First-principles data

## Ga4AlSb5 (space group R3m)
optB88-vdW results
remark: doubtful: it includes the strain energy of another functional's geometry
formation energy: -0.17 eV per atom

## Zr3S4Te2 (space group P3m1)
DFT (LDA) results
remark: doubtful: it includes the strain energy of another functional's geometry
formation energy: -1.40 eV per atom

## Sr2Pd2Mn2SiGe3 (space group C2)
DFT-r2SCAN results
formation energy: -0.63 eV per atom

## LaRhGe3 (space group I4mm)
DFT-PBEsol results
formation energy: -0.82 eV per atom

## VWO5 (space group Amm2)
optB88-vdW results
remark: doubtful: it includes the strain energy of another functional's geometry
formation energy: -2.17 eV per atom

## In3BP4 (space group R3m)
DFT-HSE06 results
formation energy: -0.03 eV per atom

## Sc2Zr2Au (space group I4/mmm)
TM results
remark: doubtful: it includes the strain energy of another functional's geometry
formation energy: -0.27 eV per atom

## Pt5AlP (space group P4/mmm)
OFR2 results
formation energy: -0.61 eV per atom

## Zr2BS MAX phase
rSCAN results
remark: doubtful: it includes the strain energy of another functional's geometry
formation energy: -1.40 eV per atom

## Ga4AlSb3As2 (space group Imm2)
MACE-MPA-0 (machine-learned potential) results
formation energy: -0.22 eV per atom

## KO2Cl (space group Cmcm)
r2SCAN+D4 results
formation energy: -0.81 eV per atom

## Hf2As3S (space group P4mm)
DFT-PBEsol results
formation energy: -0.96 eV per atom

## La2Au (space group R-3m)
DFT-r2SCAN results
formation energy: -0.46 eV per atom

## Pt3Cd (space group P4/mmm)
BEEF-vdW results
formation energy: -0.13 eV per atom

## TlNaS (space group P4/nmm)
DFT-HSE06 results
formation energy: -0.69 eV per atom

## W3Cr5 (space group P4/mmm)
r2SCAN+rVV10 results
remark: doubtful: it includes the strain energy of another functional's geometry
formation energy: 0.22 eV per atom

## La3MgN (space group P4/mmm)
PET-OMat-S (machine-learned potential) results
formation energy: -0.59 eV per atom

## Ge5SSe2Te2 (space group I4mm)
DFT-r2SCAN results
formation energy: -0.06 eV per atom

## LuCo4Ga (space group F-43m)
DFT-r2SCAN results
formation energy: -0.19 eV per atom

## half-Heusler ZrCoSb (space group F-43m)
DFT-PBEsol results
formation energy: -0.82 eV per atom

## MgScPtAg (space group F-43m)
DFT-HSE06 results
remark: doubtful: it includes the strain energy of another functional's geometry
formation energy: -0.76 eV per atom

## Rb2V2BrCl5 (space group Amm2)
DFT-PBEsol results
remark: not the ground state
formation energy: -1.52 eV per atom

## ZnAl2SnP4 (space group I-42m)
DFT (LDA) results
remark: doubtful: it includes the strain energy of another functional's geometry
formation energy: -0.40 eV per atom

## Ga2Al4N5P (space group P3m1)
r2SCAN+rVV10 results
formation energy: -1.04 eV per atom